First-principles data

compound	space group	functional	result
CrMnIr<sub>6</sub>	P4/mmm	r2SCAN + SOC	magnetocrystalline anisotropy constant -0.18 MJ/m³; magnetic anisotropy energy (MAE) -0.062 meV per magnetic atom
Li<sub>4</sub>Cu<sub>3</sub>CrO<sub>8</sub>	R-3m	r2SCAN	Néel temperature 240 K; magnetic transition temperature (MFA) 424 K; Curie-Weiss temperature θ<sub>CW</sub> -149 K; spin-wave bandwidth 179 meV
Fe4Pt5Au	P4/mmm	r2SCAN + SOC	μ<sub>orb</sub> of Au (spins ∥ a) -0.002 Bohr magnetons
Mn4Co8Ga3Ge	R-3m	r2SCAN + SOC	magnetocrystalline anisotropy constant -0.010 MJ/m³